Q: What does DFT (PBE) give for the point defect v(N)^× in GeSi2N4 (space group I-42d, tetragonal) (periodic cell with 28 atoms)?
A: The mean outward NN displacement Δr around the defect is -0.063 Å and the largest displacement magnitude among host-lattice atoms is 0.102 Å.

Task: estimate the DFT (PBEsol) result for a neutral Zn vacancy in HgZnTe2 (space group P-4m2) (32-atom cell).
Answer: mean outward NN displacement Δr around the defect -0.209 Å and largest displacement magnitude among host-lattice atoms 0.219 Å

Q: What does DFT (LDA) give for the point defect v(P)^× (next to 1 Al and 3 Ga) in ordered Ga0.25Al0.75P0.75As0.25 (space group R3m, rhombohedral) (periodic cell with 32 atoms)?
A: The mean outward NN displacement Δr around the defect is -0.141 Å and the largest displacement magnitude among host-lattice atoms is 0.483 Å.

Q: What does DFT (PBE) give for a neutral Pd vacancy in PdAs2 (space group Pa-3) (24-atom cell)?
A: The mean outward NN displacement Δr around the defect is -0.125 Å and the largest displacement magnitude among host-lattice atoms is 0.147 Å.